Computed values

crystal & space group & case & method & remark & result \\
\hline
wurtzite AlN & - & S_N–S_N center, most favourable atomic arrangement for each defect charge & DFT-HSE06 & not checked against measurements & relaxation volume of the defect with charge 0 28.2 Å3; slope of the defect formation energy versus biaxial strain in the (001) plane (tensile positive) for charge state 0 -458 meV/%; dE_f/dε for uniaxial stress ∥ [100] (ε > 0 in tension, q = 0, min. over orientations) -200 meV/%; rate of change of the formation energy with uniaxial-stress tensile strain along [100], q = 0, highest value over orientations -131 meV/% \\
pristine Mo(110) & - & N atom (in C8H20N2Si; bonded to 2 C and Si) of reacted SiH2(NEt2)2 (split into C8H21N2Si (on Mo) and H (on Mo)), at a coverage of 0.65/nm² & RPBE ΔSCF on r²SCAN+rVV10 geometries & not checked against measurements; other products may be lower & core-level N 1s binding-energy shift (relative to N bonded to 2 C and Si in gaseous SiH2(NEt2)2, after adding the adsorbate-free surface's work function) -0.84 eV \\
monoclinic HfO2 & - & In_Hf–Ta_Hf center, most favourable atomic arrangement for each defect charge & DD-r²SCAN & the supercell may bias an open shell's anisotropy; not checked against measurements & sensitivity of the defect formation energy to biaxial tensile strain in the (001) plane, charge state -1, electron chemical potential at the VBM -20 meV/%; formation energy change per unit tensile strain under [100] uniaxial stress, q = -1, EF at the valence band maximum -55 meV/% \\
surface step SiI3OC(CH3)(CHC(CH3)(O))* → I* + SiI2OC(CH3)(CHC(CH3)(O))* on Ni/Si-terminated NiSi (010) (cell setting b < a < c) & - & - & harmonic transition-state theory on RPBE//rev-vdW-DF2 & a lower, chelated state may have been missed; the barrier may be too low, as DFT didn't follow the whole path; it probably has a faster way to split; may include a sideways shift of the top layer, which this method favours & log10 k_fwd (s⁻¹) at 200 °C 9.2; log10 k_fwd (s⁻¹) at 300 °C 9.9; log10 k_fwd (s⁻¹) at 400 °C 10.3 \\
α-quartz SiO2(0001) with 9.7 geminal silanols per nm² & - & N atom (in C6H20AlN3; bonded to H, 2 C and Al; donating an H bond to O; N-C 1.48 to 1.49 Å, N-Al 1.98 Å) of reacted Al(NMe2)3 (turned into C6H20AlN3 (with H2 from the slab, on O)), coverage 0.70 per nm² & HSE06 ΔSCF on r²SCAN+rVV10 geometries & its lab check passed, but had no case like this; other products may be lower & N 1s BE (vs. E_vac of the adsorbate-free surface, one-point calibration to experiment) 407.22 eV \\
elementary step SiH3CH3* → CH3* + SiH3* over the Si termination of NbSi2(10-12) in the presence of preadsorbed fluorine (16.3 atoms/nm²) & - & 1.53 nm² of surface per periodic cell & optB88-vdW//rev-vdW-DF2 & the same calculation in rev-vdW-DF2 missed its lab check on clean surfaces' barriers; the layer has a lower arrangement that the search missed; the surface itself rearranges; the layer rearranges into a higher form than its reference, and a lower one may exist; may include a further rebuilding of the surface; a lower path, on which other bonds change too, may exist; the clean surface was searched harder than the layer; it binds differently on the clean surface & change in transition-state energy from the clean surface, with both energies relative to the gas 3.78 eV \\
Cu on Si's site near the interface of pseudomorphic Si0.75Ge0.25 on Si(001) & - & 2.0 Å into the Si0.75Ge0.25 from interface 1, at a site bonded to 4 Si & DFT-HSE06 & one site in one model & total spin magnetisation in charge state +1 0.00 Bohr magnetons; shortest interatomic distance from the Cu atom to a bonded neighbour, Si, charge state +1 2.343 Å; IAO atomic charge of Cu for the defect in charge state +1 0.63 e \\
amorphous phase of Zr2Al2O7 & - & one N2 molecule, at the bottleneck of one simulation cell, centered 1.51 Å from the nearest atom of the unperturbed glass, shortest guest–host contact N···O 2.17 Å & r²SCAN on r²SCAN+rVV10 geometries & not checked against measurements; a learned potential made the glass; bonds of the glass change; for the intact gas, which may also react with the glass; the gas is partly an ion, which semilocal DFT favours; a lower path may be missing & bottleneck energy of the easiest permeation path through the glass, relative to the permeant in vacuum 6.09 eV; Ea for diffusion (highest transition state on the easiest route through the glass vs. the most stable site) 3.94 eV \\
near-interface oxygen vacancy in the a-Al2O3/ZnO(11-20) stack & - & distance from interface 2 into ZnO = 3.9 Å, 4 bonds to Zn & DFT-HSE06 & one site in one model; a metastable level; this method missed its lab check & thermodynamic transition level ε(+1/0) relative to the valence band maximum of amorphous Al2O3 2.00 eV; E_CBM(a-Al2O3) − ε(+1/0) 3.43 eV \\
GaF3(01-12) at its sixfold site & - & reaction Ga(HCOO)* + F* + HCOOH(g) → Ga(HCOO)2* + HF(g) at a top Ga atom (originally bonded to 6 F), 2.01 nm² cell & RPBE//r²SCAN+rVV10 & not checked against measurements; a state may be metastable & reaction energy of the ligand uptake step 0.26 eV \\
amorphous indium zinc oxide with an atomic In:Zn ratio of 1:2 & - & O atom (bonded to 2 In and 2 Zn; 3.74 Å from the defect) at an O vacancy holding two H (charge +2; as one H on metal and a hydroxyl; the missing O was bonded to 2 In and 1 Zn; nearest metals Zn at 1.9 Å, In at 2.0 Å, In at 2.0 Å, In at 3.2 Å and Zn at 3.9 Å) & DFT-r2SCAN & such values missed their lab check; a learned potential made the glass & ¹⁷O quadrupole coupling C_Q (eQV_zz/h) -2.32 MHz; asymmetry ηQ of the quadrupole coupling tensor 0.42 \\
non-crystalline In–Ga–Zn oxide with [In]:[Ga]:[Zn] = 4:1:1 & - & O atom (bonded to 3 In and 1 Ga at 1.90 to 2.26 Å), pristine structure from quench run 5 & LAK on r²SCAN geometries & such values missed their lab check; a learned potential made the glass & ¹⁷O quadrupole coupling C_Q (eQV_zz/h) -2.57 MHz \\
saddle point of the gas-phase HfI4 + (CH3)3CNH2 → Hf((CH3)3CNH)I3 + HI protolysis step & - & on the singlet potential energy surface & ωB97X-D3(BJ) & - & length of the Hf-I bond being cleaved 3.43 Å; Mayer bond index of the breaking Hf···I bond 0.29; length of the H-N bond being cleaved 1.84 Å; Mayer bond index of the breaking H···N bond 0.07; bond-forming Hf···N distance 2.03 Å; Hf–N Mayer bond order (forming bond) 1.06 \\
A-type La2O3 & - & Sr_La–v_O center, charge 0, spin 1/2, on the O site with 6 La at a mean 2.73 Å, about Cs symmetry, nucleus: O with 4 La at 2.30 to 2.45 Å, 2.3 Å from the atom with the most spin & DFT-HSE06 & - & ¹⁷O A-tensor eigenvalue of smallest magnitude -4.05 MHz; intermediate-magnitude principal value of the ¹⁷O hyperfine tensor -4.10 MHz; oxygen-17 hyperfine interaction tensor eigenvalue farthest from zero -6.22 MHz; core-polarization contribution to the ¹⁷O isotropic hyperfine coupling constant 0.44 MHz \\
pre-reactive complex for the protonolysis reaction Al(CH3)3 + CH3SH → Al(CH3S)(CH3)2 + CH4 in the gas phase & - & singlet state & ωB97X-D3(BJ) & - & r(Al–C) of the scissile bond 1.98 Å; Mayer bond order of the Al–C bond broken in the reaction 1.04; r(H–S) of the scissile bond 1.34 Å; Mayer bond order of the H–S bond broken in the reaction 0.95; d(Al–S) for the bond formed by the reaction 2.51 Å; Mayer bond order for the aluminum–sulfur bond established in the course of the reaction 0.41 \\
zinc-blende GeSi & - & point defect Sc_Si & DFT-HSE06 & this charge state isn't settled & nearest-neighbour Sc–Ge distance, charge state 0 2.58 Å; displacement of Sc from the lattice site in charge state 0 0.60 Å; nearest-neighbour Sc–Ge distance, charge state -1 2.54 Å; displacement of Sc from the lattice site in charge state -1 0.25 Å \\
bare Rh(111) & - & Cl atom (in Cl2Si; bonded to Si) of reacted SiHCl3 (split into Cl2Si (on Rh), H (on Rh) and Cl (on Rh)), coverage 1.01 per nm² & r²SCAN on r²SCAN+rVV10 geometries & other products may be lower & Bader effective charge of chlorine in the ground state -0.74 e; Q_Bader of Cl (final state, incl. core-hole charge) -0.06 e; screening electrons gained by the adsorbate with the core hole (Bader count, which overstates charge transfer) 0.84 \\
tungsten substituting for gallium together with added hydrogen near the amorphous HfO2/amorphous InGaZnO4 interface & - & at a depth of 6.1 Å in amorphous InGaZnO4 from interface 1 & DFT-r2SCAN & one site in one model; includes a wider rearrangement of the stack; an unsure charge correction; not checked against measurements & ΔE of the passivation reaction with H2 molecules as reference, EF = midgap of a-InGaZnO4 (ΔE < 0 exothermic) -1.61 eV \\
zinc-blende GaAs & - & Mg_Ga–S_As center, charge 0, C3v symmetry, local vibrational mode: the highest of 2, shared by the defect's Mg and S & RPBE at r²SCAN's lattice & - & vibrational wavenumber in the harmonic approximation using a cell with 64 sites and a single k point 342 cm-1 \\
InAs & F-43m & in biaxial tension in (100), equal strains in the plane, free along its normal & RPBE & - & in-plane Cauchy stress (σ1 + σ2)/2 under 0.8% biaxial strain 0.51 GPa; in-plane Cauchy stress (σ1 + σ2)/2 under 2% biaxial strain 1.24 GPa; in-plane Cauchy stress (σ1 + σ2)/2 under 4% biaxial strain 2.31 GPa; in-plane Cauchy stress (σ1 + σ2)/2 under 6% biaxial strain 3.26 GPa; in-plane Cauchy stress (σ1 + σ2)/2 under 8% biaxial strain 4.09 GPa; in-plane Cauchy stress (σ1 + σ2)/2 under 10% biaxial strain 4.78 GPa \\
4H-SiC(0001), with one OH on each top Si atom & - & ordered monolayer of the aminosilane C15H36N2Si (O-H* + R-SiMe2(NMe2) → O-SiMe2R* + HNMe2, R = 11-aminoundecyl), areal density 2.44 nm⁻², 1-molecule supercell & rev-vdW-DF2 & this kind of calculation missed its lab check; on the hexagonally stacked one of this polytype's two terraces; such tilts were far too large & tail-group tilt (from surface normal) 62 deg \\
non-crystalline In–Ga–Zn oxide with [In]:[Ga]:[Zn] = 5:1:6 & - & O atom (of a hydroxyl; neighbours Zn at 1.94 Å (which has 4 O), In at 2.14 Å (5 O); H at 0.976 Å; 0.98 Å from the defect) at interstitial H (charge -1; as a hydroxyl; nearest metals Zn at 2.3 Å, In at 2.5 Å, Ga at 2.8 Å, In at 3.0 Å and Zn at 3.2 Å) & LAK on r²SCAN geometries & such values missed their lab check; a learned potential made the glass; it may ionize in a larger cell; metals trap two of the electrons, and in HSE06 such forms are almost never as stable as charge +1; includes a lasting rearrangement of the glass & ¹⁷O quadrupole coupling C_Q (eQV_zz/h) 6.67 MHz; asymmetry ηQ of the quadrupole coupling tensor 0.78 \\
interstitial H near the interface of HfO2/SiO2 on Si(001) & - & 0.5 Å into the amorphous SiO2 from interface 4, the lower (001) face of Si against SiO2, bonded to 1 O at charge +1, bonded to 1 Si at charge -1 & TASK & one site in one model; one charge is only metastable; its rebonding leaves an atom further out short of a bond; its depth differs with its charge; the same calculation in HSE06 missed its lab check & E(0/-1) − EV, with EV of Si -0.49 eV \\
OH-terminated β-Ga2O3(010) with 5.8 terminal OH/nm² plus 5.8 bridging OH/nm² & - & reaction O-SnI3* + H2O → O-SnI2(OH)* + HI (co-reactant's ligand exchange; following O-H* + SnI4 → O-SnI3* + HI; the grafted Sn is bonded to one O and two OH of the surface), cell cross-section 1.37 nm² parallel to the surface & rev-vdW-DF2//r²SCAN+rVV10 & not checked against measurements & E_ads before reaction (negative = bound) -0.81 eV; net reaction energy including product desorption, from separated reactants to separated products 0.64 eV; overall reaction energy at the best site found, separated reactants to separated products 0.45 eV \\
amorphous InGaZnO4 (cooled at 270 K/ps) & - & O atom (bonded to 2 In, 1 Ga and 1 Zn; 3.04 Å from the defect) at an O vacancy with one H 4.0 Å away (charge -1; as H on metal; the missing O was bonded to 2 In and 1 Ga; the metals nearest to the vacant site are Zn at 1.7 Å, In at 2.0 Å, In at 2.5 Å, Zn at 3.0 Å and Ga at 3.5 Å) & DFT-r2SCAN & such values missed their lab check; a learned potential made the glass; it may ionize in a larger cell; metals trap two of the electrons, and in HSE06 such forms are almost never as stable as charge +1 & ¹⁷O quadrupole coupling C_Q (eQV_zz/h) 1.63 MHz; asymmetry ηQ of the quadrupole coupling tensor 0.38 \\
initially bare Si(100), with buckled dimers (p(2×2)), after adding 16.9 F per nm² & - & one impact of a neutral 25 eV Ar atom, incident along the normal, aimed at a point 0.1 Å from the highest Si atom, on a line that passes 1.43 Å from F 0.7 Å above the top and 1.53 Å from F 0.7 Å above the top, slab at 0 K, depths below the host's highest atom, negative above it & r²SCAN molecular dynamics & one trajectory, not a mean & distance of the incident particle from the nearest target atom 81.4 fs into the simulation 3.42 Å; distance of the incident particle from the nearest target atom 111.3 fs into the simulation 3.92 Å \\
Co solute at the Ir Σ5(310)[001] STGB (fcc) & - & occupying Ir lattice sites, 4.28 solutes per nm² & r²SCAN + Landauer transport & this method missed its lab check on pure metals' clean boundaries; the solute hardly binds there; the solute's site lies off the boundary plane; the functionals differ widely on the added resistance; what a magnetic solute adds depends strongly on the functional; may not be converged & ΔRA relative to the clean boundary 0.060 fΩ m²; specific resistance (resistance × area) 0.850 fΩ m²; mean electron reflection probability 63.4 %; specific Landauer conductance (per unit area) 0.7467 ×10¹⁵ S/m² \\
gas-phase protolysis Pt(CH3)(cod)(OH) + H2O → Pt(cod)(OH)2 + CH4 & - & cod: 1,5-cyclooctadiene & ωB97M-V//ωB97X-D3(BJ) & this method missed its lab check on activation energies & activation enthalpy at 298 K relative to the separated reactants on the singlet surface 165.6 kJ mol⁻¹ \\
perovskite compound KNbO3 & - & film orientation: (110), biaxial strain: 0%, SG: R3m & DFT-PBEsol & not checked against measurements; one mode may be slightly unstable & ΔE_strain relative to the unstrained structure -0.6 meV per formula unit; average in-plane normal stress (positive in tension) 0.1 GPa \\
BN & F-43m & point defect Si_B, charge 0, spin 1/2, about C3v symmetry, nucleus: B with 4 N at 1.54 to 1.58 Å, 2.62 Å from the atom with the most spin, mean of 3 alike & DFT-HSE06 & this charge is never the stable one; the cell is far too small for this state; in a test radical the isotropic part was over 25% off the all-electron value & smallest-magnitude principal value of the ¹¹B hyperfine tensor -0.52 MHz; principal ¹¹B hyperfine coupling constant with the second-largest absolute value -0.60 MHz; ¹¹B principal hyperfine component Azz (largest in magnitude) 1.41 MHz; core polarisation term of the ¹¹B isotropic HFCC -0.80 MHz \\
an extra K atom in amorphous HfAl2O5 & - & Fermi level at mid-gap & DFT-r2SCAN & not checked against measurements; a learned potential made the glass & most stable charge state 1 e \\
HfZrO4 & Pc & point defect Al_Zr, orthorhombic (polar), alternately stacked (001) planes of Hf and Zr, defect charge -1, C1 point symmetry & HSE06 at r²SCAN's lattice & - & mean Al–O distance over 3 neighbors of the defect Al atom in a 96-site cell with one k-point 1.935 Å \\